1. α-Ge2Mo: DFT-r2SCAN rms displacement along one axis at 0 K (Mo) 0.030 Å, rms displacement along one axis at 0 K (Ge) 0.036 Å
2. C2GaTi3 (space group #194): DFT-r2SCAN rms displacement along one axis at 0 K (Ti) 0.036 Å, rms displacement along one axis at 0 K (Ga) 0.046 Å, rms displacement along one axis at 0 K (C) 0.050 Å
3. Al4Ba3O9 (space group #2): DFT-r2SCAN rms displacement along one axis at 0 K (Ba) 0.038 Å, rms displacement along one axis at 0 K (Al) 0.045 Å, rms displacement along one axis at 0 K (O) 0.060 Å
4. orthorhombic perovskite HfO3Sr (space group #62): DFT-r2SCAN rms displacement along one axis at 0 K (Sr) 0.041 Å, rms displacement along one axis at 0 K (Hf) 0.027 Å, rms displacement along one axis at 0 K (O) 0.059 Å
5. La3Os2O10 (space group C2/m): DFT-r2SCAN rms displacement along one axis at 0 K (La) 0.035 Å, rms displacement along one axis at 0 K (Os) 0.026 Å, rms displacement along one axis at 0 K (O) 0.056 Å
6. O8SnTi3 (space group #3): DFT-r2SCAN rms displacement along one axis at 0 K (Ti) 0.039 Å, rms displacement along one axis at 0 K (Sn) 0.030 Å, rms displacement along one axis at 0 K (O) 0.053 Å
7. Sc2SiO5 (space group I41/amd): DFT-r2SCAN rms displacement along one axis at 0 K (Sc) 0.043 Å, rms displacement along one axis at 0 K (Si) 0.039 Å, rms displacement along one axis at 0 K (O) 0.056 Å
8. braunite (Mn7O12Si): r²SCAN+U rms displacement along one axis at 0 K (Mn) 0.039 Å, rms displacement along one axis at 0 K (Si) 0.039 Å, rms displacement along one axis at 0 K (O) 0.055 Å
9. Heusler Ni2TiGa (space group Fm-3m): DFT-r2SCAN rms displacement along one axis at 0 K (Ni) 0.049 Å, rms displacement along one axis at 0 K (Ti) 0.042 Å, rms displacement along one axis at 0 K (Ga) 0.041 Å
10. Co5O8Rh (space group #166): r²SCAN+U rms displacement along one axis at 0 K (Co) 0.035 Å, rms displacement along one axis at 0 K (Rh) 0.028 Å, rms displacement along one axis at 0 K (O) 0.048 Å
11. AlGaO3 (space group #33): DFT-r2SCAN rms displacement along one axis at 0 K (Ga) 0.036 Å, rms displacement along one axis at 0 K (Al) 0.042 Å, rms displacement along one axis at 0 K (O) 0.051 Å
12. α-NaFeO2-type BiKS2: r²SCAN+rVV10 rms displacement along one axis at 0 K (K) 0.061 Å, rms displacement along one axis at 0 K (Bi) 0.037 Å, rms displacement along one axis at 0 K (S) 0.057 Å